Relaxed structures from a DFT study of Ca on Sn's site in Zn2SnO4 (P4122)

They can include metastable forms and reference structures, such as a clean host or a free molecule. Learned potentials proposed many of the starting structures, and made any amorphous part.

A periodic cell (CaO64Sn15Zn32, charge +2), relaxed in DD-RSH-CAM with forces of up to 0.61 eV/Å left:
112
Lattice="6.133 6.133 -8.6148 6.133 -6.133 -8.6148 -6.133 6.133 -8.6148" pbc="T T T"
Zn 4.776 6.161 -23.725
O 4.496 3.205 -21.643
O 4.554 6.039 -21.631
Zn 6.113 4.744 -21.513
O 7.711 3.195 -21.436
Zn 4.599 7.626 -20.524
O 2.94 4.541 -19.491
O 6.226 4.582 -19.452
Sn 7.559 3.077 -19.392
O 6.157 1.599 -19.265
O 9.023 1.593 -19.275
O 2.982 7.777 -19.277
Zn 4.627 4.62 -18.304
O 1.359 3.052 -17.389
O 7.651 0.162 -17.258
O 7.778 2.994 -17.338
O 1.561 6.222 -17.309
O 1.604 9.017 -17.334
O 10.744 0.162 -17.205
Sn 9.198 1.465 -17.231
Ca 3.063 1.786 -17.23
O 4.568 6.221 -17.152
Sn 3.065 7.528 -17.231
Zn 6.268 1.689 -17.141
O 4.768 3.051 -17.073
Zn 1.501 4.62 -16.158
Zn 1.489 10.015 -15.694
O -0.027 1.599 -15.197
O 9.371 1.593 -15.187
O 3.149 7.776 -15.185
O 5.937 -1.473 -15.081
O 6.09 1.607 -15.116
Sn -1.429 3.076 -15.071
Zn 4.756 6.146 -15.062
Zn -1.387 6.158 -15.083
O -0.063 7.783 -15.135
Sn -1.513 9.203 -15.07
O 9.303 -1.573 -14.987
O 3.346 1.544 -15.049
Sn 4.706 3.112 -15.038
O 3.188 4.541 -14.971
O -0.098 4.582 -15.009
O 6.065 4.59 -14.997
O -0.131 10.672 -14.991
O 3.151 -1.632 -14.898
Zn 4.783 0.155 -14.769
Zn 1.617 1.544 -13.994
Zn 7.74 1.563 -13.985
Zn 1.531 7.627 -13.939
O 4.543 -2.919 -13.016
O -1.584 3.196 -13.027
O 4.586 3.248 -12.983
O -1.58 6.043 -12.991
O 4.554 6.066 -12.978
O 7.677 -2.885 -12.863
Sn 3.063 -1.451 -12.856
Zn 6.132 -1.409 -12.905
Sn 9.185 -1.431 -12.933
O 1.576 -0.09 -12.857
O 7.708 -0.068 -12.869
Zn 0.016 4.744 -12.949
Sn 3.077 4.702 -12.915
Zn 6.13 4.724 -12.942
O 4.558 -0.098 -12.838
O 1.633 3.205 -12.818
O 7.718 3.214 -12.83
O 1.575 6.04 -12.831
Zn -1.62 7.677 -11.852
Zn 4.521 7.696 -11.862
Zn 4.592 1.594 -11.807
O -3.155 4.5 -10.949
O 0.127 4.538 -10.857
O 2.959 4.56 -10.86
Sn 7.556 -3.022 -10.808
O 2.91 -1.598 -10.843
O 6.197 -1.543 -10.85
Zn 1.383 0.025 -10.764
Zn 7.506 0.013 -10.784
Sn 1.509 3.069 -10.776
Sn 7.6 3.09 -10.781
O 6.325 4.659 -10.765
O -3.35 7.676 -10.797
O 6.173 -4.527 -10.731
O 0.059 1.65 -10.713
O 2.937 1.592 -10.662
O 6.239 1.626 -10.716
Zn 1.353 6.161 -10.737
Zn -1.492 3.874 -10.158
Zn 4.578 -1.495 -9.702
Zn 4.623 4.626 -9.687
Zn 5.993 -4.444 -8.706
O 1.575 0.124 -8.672
O 1.592 2.962 -8.72
O 4.553 0.124 -8.56
Zn 0.012 1.406 -8.598
Zn 6.116 1.406 -8.634
Sn 3.064 1.479 -8.617
O -3.62 5.522 -8.596
O -2.453 5.526 -8.641
O 4.483 -3.138 -8.51
O -1.606 2.882 -8.512
O 4.537 2.962 -8.512
Zn 1.551 -1.495 -7.53
Zn 1.506 4.627 -7.545
O 3.192 1.591 -6.571
O -0.11 1.626 -6.516
O 3.219 -1.599 -6.389
Sn -1.471 3.091 -6.45
Zn 1.538 1.594 -5.425
Sn 3.064 -1.45 -4.375
O 1.571 -0.097 -4.393
Zn 1.347 0.154 -2.461
